Calculated properties

polar o-phase (Pca21) ZrO₂ (001) film with 6 layers of metal ions and vacuum on both sides, polar axis along c, 1×2 supercell (53 Å²) with 2 OH⁻ adsorbed on the positive surface and 2 H⁺ on the negative, 1 Ge substituting for Zr in the positive surface's outermost cation layer
functional: r2SCAN+rVV10
remark: not checked against measurements
mean effective coordination number (ECoN) of Ge: 4.7
avg. bond length (Ge): 1.847 Å
average Bader effective charge of Ge: 2.43 e
mean change in the vectors of bonds distant from the dopant sites: 0.00 Å

aqueous cleavage of the Si-O bond of SiF-O at a corner of the cage Si4O6, whose other corners bear H (a cluster model of SiO2) by HF, 3 added explicit waters, c(etchant) = 1 mol/L, along the associative path
functional: ωB97M-V/SMD//B3LYP-D4
remark: this method missed its lab check
Gibbs free energy barrier at 25 °C (largest rise from the reactants or any preceding minimum): 37.7 kJ mol⁻¹
log10 of the reaction rate per bond in 1/s from the Eyring equation at 25 °C with 1 M etchant: 6.2
log k2 (Eyring, per bond, k2 in M⁻¹ s⁻¹, 25 °C, infinite dilution): 6.2

Cl-terminated Si₀.₅Ge₀.₅(100)-(2×1) surface with one Cl per dimer atom, etch step (*Ge)(*Si)SiCl2 → the surface without it + SiCl2(g) (SiCl2 leaving; once the site has reacted with 1 HCl), A = 1.22 nm² per surface cell
functional: HSE06-D3(BJ)//r2SCAN+rVV10 with a ωB97M-V cluster correction
remark: r2SCAN+rVV10 missed its lab check on desorption; includes the strain of a crowded layer; one random arrangement of the alloy; the product is barely a minimum
energy to desorb the gaseous product: 0.71 eV

Hf(SH)₃⁺ + SH + 2e⁻ channel in electron ionization of gas-phase Hf(SH)₄
functional: PBE0-D3(BJ)//ωB97X-D3(BJ)
remark: not checked against measurements
thermodynamic energy threshold E_thr at 0 K: 11.03 eV